CaIn2Bi3 [C2/c] by r2SCAN+rVV10 => imaginary part of the interband dielectric function at 0.5 eV 144, imaginary part of the interband dielectric function at 0.75 eV 106, imaginary part of the interband dielectric function at 1 eV 69, imaginary part of the interband dielectric function at 1.25 eV 48, imaginary part of the interband dielectric function at 1.5 eV 34, imaginary part of the interband dielectric function at 2 eV 21
orthorhombic VCrCoIr [Pmmm, #47] by r2SCAN meta-GGA => imaginary part of the interband dielectric function at 0.5 eV 61, imaginary part of the interband dielectric function at 0.75 eV 51, imaginary part of the interband dielectric function at 1 eV 49, imaginary part of the interband dielectric function at 1.25 eV 49, imaginary part of the interband dielectric function at 1.5 eV 46, imaginary part of the interband dielectric function at 2 eV 36
tetragonal TaMn2Ni9 [P4/mmm, #123] by r2SCAN meta-GGA => imaginary part of the interband dielectric function at 3 eV 21, imaginary part of the interband dielectric function at 5 eV 7.3
tetragonal BaMgAgSb2 [I-4m2, #119] by r2SCAN+rVV10 => imaginary part of the interband dielectric function at 3 eV 13, imaginary part of the interband dielectric function at 5 eV 7.6
hexagonal LaRu2Zn3 [P6/mmm, #191] by r2SCAN meta-GGA => imaginary part of the interband dielectric function at 0.5 eV 137, imaginary part of the interband dielectric function at 0.75 eV 75, imaginary part of the interband dielectric function at 1 eV 44, imaginary part of the interband dielectric function at 1.25 eV 38, imaginary part of the interband dielectric function at 1.5 eV 31, imaginary part of the interband dielectric function at 2 eV 19
tetragonal Pt4Cd3Al [P4/mmm, #123] by r2SCAN meta-GGA => imaginary part of the interband dielectric function at 0.5 eV 81, imaginary part of the interband dielectric function at 0.75 eV 41, imaginary part of the interband dielectric function at 1 eV 24, imaginary part of the interband dielectric function at 1.25 eV 21, imaginary part of the interband dielectric function at 1.5 eV 15, imaginary part of the interband dielectric function at 2 eV 13
tetragonal SrRhGe2Si [I4mm, #107] by r2SCAN meta-GGA => imaginary part of the interband dielectric function at 3 eV 14, imaginary part of the interband dielectric function at 5 eV 7.4
hexagonal Y3Mg3Pd2Ag [P-62m, #189] by r2SCAN meta-GGA => imaginary part of the interband dielectric function at 0.5 eV 94, imaginary part of the interband dielectric function at 0.75 eV 69, imaginary part of the interband dielectric function at 1 eV 34, imaginary part of the interband dielectric function at 1.25 eV 18, imaginary part of the interband dielectric function at 1.5 eV 16, imaginary part of the interband dielectric function at 2 eV 15
Zr6Rh5Au [Immm] by r2SCAN meta-GGA => imaginary part of the interband dielectric function at 0.5 eV 125, imaginary part of the interband dielectric function at 0.75 eV 50, imaginary part of the interband dielectric function at 1 eV 31, imaginary part of the interband dielectric function at 1.25 eV 23, imaginary part of the interband dielectric function at 1.5 eV 16, imaginary part of the interband dielectric function at 2 eV 8.8
tetragonal Ba2AgAl3Sn4 [P-4m2, #115] by r2SCAN meta-GGA => imaginary part of the interband dielectric function at 0.5 eV 35, imaginary part of the interband dielectric function at 0.75 eV 23, imaginary part of the interband dielectric function at 1 eV 14, imaginary part of the interband dielectric function at 1.25 eV 12, imaginary part of the interband dielectric function at 1.5 eV 20, imaginary part of the interband dielectric function at 2 eV 25
hexagonal Sc2AgAl3 [P-6m2, #187] by r2SCAN meta-GGA => imaginary part of the interband dielectric function at 3 eV 13, imaginary part of the interband dielectric function at 5 eV 9.4
Hf6In5Sb [Cmmm] by r2SCAN meta-GGA => imaginary part of the interband dielectric function at 0.5 eV 45, imaginary part of the interband dielectric function at 0.75 eV 28, imaginary part of the interband dielectric function at 1 eV 24, imaginary part of the interband dielectric function at 1.25 eV 24, imaginary part of the interband dielectric function at 1.5 eV 22, imaginary part of the interband dielectric function at 2 eV 20
tetragonal SrWMnP2 [I-4m2, #119] by r2SCAN meta-GGA => imaginary part of the interband dielectric function at 0.5 eV 22, imaginary part of the interband dielectric function at 0.75 eV 22, imaginary part of the interband dielectric function at 1 eV 25, imaginary part of the interband dielectric function at 1.25 eV 12, imaginary part of the interband dielectric function at 1.5 eV 11, imaginary part of the interband dielectric function at 2 eV 13
monoclinic Ca5Ag2Bi5 [C2/m, #12] by r2SCAN+rVV10 => imaginary part of the interband dielectric function at 0.5 eV 3.4, imaginary part of the interband dielectric function at 0.75 eV 9.9, imaginary part of the interband dielectric function at 1 eV 14, imaginary part of the interband dielectric function at 1.25 eV 13, imaginary part of the interband dielectric function at 1.5 eV 15, imaginary part of the interband dielectric function at 2 eV 21
orthorhombic HfRhGe2 [Pbam, #55] by r2SCAN meta-GGA => imaginary part of the interband dielectric function at 0.5 eV 70, imaginary part of the interband dielectric function at 0.75 eV 39, imaginary part of the interband dielectric function at 1 eV 35, imaginary part of the interband dielectric function at 1.25 eV 28, imaginary part of the interband dielectric function at 1.5 eV 21, imaginary part of the interband dielectric function at 2 eV 19
Rh2Ga2Ge [P-3m1] by r2SCAN meta-GGA => imaginary part of the interband dielectric function at 3 eV 13, imaginary part of the interband dielectric function at 5 eV 9.8
tetragonal SrTiNi2 [P4/mmm, #123] by r2SCAN meta-GGA => imaginary part of the interband dielectric function at 3 eV 14, imaginary part of the interband dielectric function at 5 eV 4.5
Mg2Pd8Bi [Immm] by r2SCAN meta-GGA => imaginary part of the interband dielectric function at 3 eV 9.8, imaginary part of the interband dielectric function at 5 eV 5.2
LaSnSb2 [P4/mmm] by r2SCAN+rVV10 => imaginary part of the interband dielectric function at 0.5 eV 91, imaginary part of the interband dielectric function at 0.75 eV 61, imaginary part of the interband dielectric function at 1 eV 36, imaginary part of the interband dielectric function at 1.25 eV 25, imaginary part of the interband dielectric function at 1.5 eV 20, imaginary part of the interband dielectric function at 2 eV 17
tetragonal BaFeC [P4/nmm, #129] by r2SCAN+rVV10 => imaginary part of the interband dielectric function at 3 eV 5.9, imaginary part of the interband dielectric function at 5 eV 6.2
cubic Ho3Ni6Al2 [Im-3m, #229] by r2SCAN meta-GGA => imaginary part of the interband dielectric function at 3 eV 9.7, imaginary part of the interband dielectric function at 5 eV 6.3
cubic Y3Mg3Co [Fd-3m, #227] by r2SCAN meta-GGA => imaginary part of the interband dielectric function at 0.5 eV 115, imaginary part of the interband dielectric function at 0.75 eV 61, imaginary part of the interband dielectric function at 1 eV 37, imaginary part of the interband dielectric function at 1.25 eV 21, imaginary part of the interband dielectric function at 1.5 eV 19, imaginary part of the interband dielectric function at 2 eV 13
trigonal ScPd2In2 [P-3m1, #164] by r2SCAN meta-GGA => imaginary part of the interband dielectric function at 0.5 eV 18, imaginary part of the interband dielectric function at 0.75 eV 9.1, imaginary part of the interband dielectric function at 1 eV 8.4, imaginary part of the interband dielectric function at 1.25 eV 14, imaginary part of the interband dielectric function at 1.5 eV 19, imaginary part of the interband dielectric function at 2 eV 20
tetragonal LaPdSb2 [P4/nmm, #129] by r2SCAN+rVV10 => imaginary part of the interband dielectric function at 0.5 eV 82, imaginary part of the interband dielectric function at 0.75 eV 45, imaginary part of the interband dielectric function at 1 eV 32, imaginary part of the interband dielectric function at 1.25 eV 16, imaginary part of the interband dielectric function at 1.5 eV 12, imaginary part of the interband dielectric function at 2 eV 9.6